Simulation summary

ZnHgCd2Te4 (P3m1, no. 156), P3m1 order with 40% unlike pairs by PBEsol => energy relative to the P3m1 order with 20% unlike pairs 0.854 meV/atom